DFT results

HfYGe (P4/nmm, tetragonal) was studied in DFT (r2SCAN), where its ρ equals 8.249 g/cm^3, its average nearest-neighbour interatomic distance equals 2.954 angstrom, its unit-cell edge length a equals 4.175 angstrom, its unit cell dimension c equals 7.853 angstrom and its average nearest-neighbor distance at the 8-coordinate Hf site equals 2.934 angstrom. When Rb2SiF6 (Fm-3m) is measured, the density is 3.332 g/cm³ and a = 8.45 Å (K2PtCl6 type). Rb2SiF6 (Fm-3m, cubic) was studied in DFT-PBEsol, where its ρ equals 3.508 g/cm^3, its average nearest-neighbour interatomic distance equals 1.996 angstrom, its unit-cell edge length a equals 8.399 angstrom and its average nearest-neighbor distance at the 12-coordinate Rb site equals 2.995 angstrom. Within r²SCAN+rVV10, Pb3GeSe4 (Pm, monoclinic) (P1 order) is found to have a ρ of 7.015 g/cm^3, an average nearest-neighbour interatomic distance of 2.698 angstrom, a unit-cell edge length a of 7.036 angstrom, a lattice parameter b of 4.039 angstrom, a unit cell dimension c of 8.730 angstrom and a lattice parameter β (conventional cell) of 105.4 deg. Within r²SCAN+rVV10, PtSnNbSe6 (R3, rhombohedral) is found to have a ρ of 6.637 g/cm^3, an average nearest-neighbour interatomic distance of 2.542 angstrom, a unit-cell edge length a of 6.526 angstrom, a unit cell dimension c of 17.92 angstrom and an average nearest-neighbor distance at the 3-coordinate Se site of 2.633 angstrom. AlCsS2 (C2/c, monoclinic) was studied in hybrid DFT (HSE06), where its ρ equals 2.916 g/cm^3, its average nearest-neighbour interatomic distance equals 2.618 angstrom, its unit-cell edge length a equals 7.639 angstrom, its lattice parameter b equals 12.45 angstrom, its unit cell dimension c equals 5.787 angstrom and its lattice parameter β (conventional cell) equals 112.0 deg. Within DFT (r2SCAN), Ga5Mn2Hf (I4/mmm, tetragonal) (spins alternating (100) planes) is found to have a ρ of 8.464 g/cm^3 and an average nearest-neighbour interatomic distance of 2.675 angstrom. Within DFT (r2SCAN), Cu2AuNi3Sb2 (Amm2, orthorhombic) is found to have a ρ of 10.63 g/cm^3, an average nearest-neighbour interatomic distance of 2.566 angstrom, a unit-cell edge length a of 4.161 angstrom, a lattice parameter b of 5.836 angstrom, a unit cell dimension c of 9.562 angstrom and an average nearest-neighbor distance at the 12-coordinate Sb site of 2.767 angstrom. Within DFT (r2SCAN), Al3CuCo4 (R-3m, rhombohedral) is found to have a ρ of 7.089 g/cm^3, an average nearest-neighbour interatomic distance of 2.422 angstrom, a unit-cell edge length a of 3.975 angstrom, a unit cell dimension c of 19.52 angstrom and an average distance from the Co site to its first coordination shell of 2.536 angstrom.